formula, space group, system, theory, remark, result
wurtzite AlN, P6₃mc, "N vacancy neighboring interstitial H (V_N–Hᵢ), q = -1, S = 1/2, approximately C1 symmetry", r2SCAN on HSE06 geometries, -, combined contribution of all aluminum atoms to the net spin magnetisation 0.68 electrons; combined contribution of all hydrogen atoms to the net spin magnetisation 0.04 electrons; combined contribution of all nitrogen atoms to the net spin magnetisation 0.28 electrons
α-Al₂O₃, -, "Al-site Si neighboring an O vacancy (SiAl–VO), q = 0, S = 1/2, approximately C1 symmetry", r2SCAN on HSE06 geometries, this charge is never the stable one, combined contribution of all aluminum atoms to the net spin magnetisation 0.42 electrons; combined contribution of all oxygen atoms to the net spin magnetisation 0.32 electrons; combined contribution of all silicon atoms to the net spin magnetisation 0.26 electrons
monoclinic HfO₂, P2₁/c, "Hf-site Al neighboring interstitial F (Al_Hf–Fᵢ), q = -1, S = 1/2, approximately C1 symmetry", DD-PBE0 on HSE06 geometries, this charge is never the stable one, combined contribution of all aluminum atoms to the net spin magnetisation 0.00 electrons; combined contribution of all fluorine atoms to the net spin magnetisation 0.00 electrons; combined contribution of all hafnium atoms to the net spin magnetisation -0.03 electrons; combined contribution of all oxygen atoms to the net spin magnetisation 1.03 electrons
quartz (SiO₂), P3₂21, "Si-site Al neighboring Si-site Al (AlSi–AlSi), q = -1, S = 1/2, approximately C1 symmetry", r2SCAN on HSE06 geometries, -, combined contribution of all aluminum atoms to the net spin magnetisation -0.02 electrons; combined contribution of all oxygen atoms to the net spin magnetisation 1.02 electrons; combined contribution of all silicon atoms to the net spin magnetisation 0.00 electrons
Si-I, -, "substitutional Al neighboring interstitial Fe (Al_Si–Feᵢ), net charge +1, S = 2 spin state, roughly Cs-symmetric", DD-PBE0 on HSE06 geometries, -, combined contribution of all aluminum atoms to the net spin magnetisation 0.10 electrons; combined contribution of all iron atoms to the net spin magnetisation 2.77 electrons; combined contribution of all silicon atoms to the net spin magnetisation 1.13 electrons
beta-Si₃N₄, P6₃/m, "Si-site Al neighboring a N vacancy (AlSi–VN), net charge -1, electron spin 1/2, host N site with 3 bonds to Si averaging 1.73 Å, symmetry close to Cs", DD-PBE0 on HSE06 geometries, -, combined contribution of all aluminum atoms to the net spin magnetisation 0.09 electrons; combined contribution of all nitrogen atoms to the net spin magnetisation 0.29 electrons; combined contribution of all silicon atoms to the net spin magnetisation 0.62 electrons